T-phase (P42/nmc) Hf$_{0.5}$Zr$_{0.5}$O$_{2}$ (110) film with 6 layers of metal ions and vacuum on both sides, indexed on a 3.6 × 3.6 × 5.2 Å cell, Hf and Zr in alternate planes, with 1 × (O replaced by 2 F) on each face per 26 Å² cell / r2SCAN+rVV10 (remark: not checked against measurements; the bare film is only metastable; it may have no barrier to the lower form; only metastable) / ΔE$_{rxn}$ per O exchanged for 2 F (clean-slab reference, HF consumed, H$_{2}$O formed, negative if favored) -2.819 eV / ΔIP vs. bare film (bulk VBM reference, mean of both surfaces) 0.41 eV
substrate-free ZrO$_{2}$ film 5 cation layers thick, cut parallel to the (111) plane of the cubic Fm-3m crystal, with 1 HF taken up on each face per 45 Å² cell / PBEsol on r2SCAN+rVV10 geometries (remark: not checked against measurements; the film left that phase as it relaxed, and what it became depends on the search; the bare film was held to its symmetry) / adsorption energy per HF relative to the bare film (negative if favorable) -2.377 eV
free-standing HfO$_{2}$ slab (parent phase: antipolar orthorhombic Pbca, orientation: (100), cation layers: 6), indexed on a 10.0 × 5.2 × 5.0 Å cell, with 2 H2O taken up on each face per 26 Å² cell / r2SCAN on r2SCAN+rVV10 geometries (remark: the same calculation in r2SCAN+rVV10 missed its lab check; the bare film is only metastable) / adsorption energy per H$_{2}$O relative to the bare film (negative if favorable) -1.847 eV